DFT results

GGA-PBEsol predicts that the (100) surface plane of VNbO4 in I-4m2, tetragonal (t_film = 7.8 Å) has a N(E) within ~0.2 eV of E_F of 0.475 states/eV per atom, a spin polarization ratio near the Fermi energy of 92.24 % and a maximum site-projected spin moment of 1.810 μB. r²SCAN+rVV10 gives the (100) surface plane of ThSb2 in P4/nmm, tetragonal (t_film = 6.5 Å) a N(E) within ~0.2 eV of E_F of 0.790 states/eV per atom. revPBE predicts that the (110) surface plane of L10 TiGa (t_film = 15.7 Å) has a N(E) within ~0.2 eV of E_F of 0.854 states/eV per atom. GGA-PBE gives the (001) surface of Co2Cu in P2/m (12.1 Å film) a N(E) within ~0.2 eV of E_F of 1.033 states/eV per atom, a spin polarization ratio near the Fermi energy of -68.94 % and a maximum site-projected spin moment of 1.739 μB. r²SCAN+rVV10 gives a two-dimensional (2D) nanosheet of Sc5Cl8 in C2/m, monoclinic (2L) a N(E) within ~0.2 eV of E_F of 0.410 states/eV per atom. LDA (VWN) predicts that a (100) film of ZrAl3 (about 8 Å thick) has a N(E) within ~0.2 eV of E_F of 0.699 states/eV per atom. PW91 gives the (100) surface of SrSnP in P4/nmm (10.8 Å film) (remark: doubtful: the k-mesh, or the interpolation on it, may be too coarse) a N(E) within ~0.2 eV of E_F of 0.353 states/eV per atom. PBE+rVV10L gives the (10-10) surface plane of Ru (t_film = 9.3 Å) a N(E) within ~0.2 eV of E_F of 1.285 states/eV per atom. optB88-vdW predicts that a thin (11-20)-oriented layer of WP (film thickness ~10 Å) has a N(E) within ~0.2 eV of E_F of 0.738 states/eV per atom. GGA-PBE predicts that the (10-10) surface plane of CoAl in R-3m, rhombohedral (t_film = 3.9 Å) has a N(E) within ~0.2 eV of E_F of 1.036 states/eV per atom, a spin polarization ratio near the Fermi energy of -45.21 % and a maximum site-projected spin moment of 1.389 μB. vdW-DF2 gives a sheet of TaS2 in R-3m (4 layers) a N(E) within ~0.2 eV of E_F of 0.514 states/eV per atom. GGA-PBEsol gives the (10-11) surface of hexagonal GeSb2Te4 in R-3m (7.5 Å film) a N(E) within ~0.2 eV of E_F of 0.656 states/eV per atom.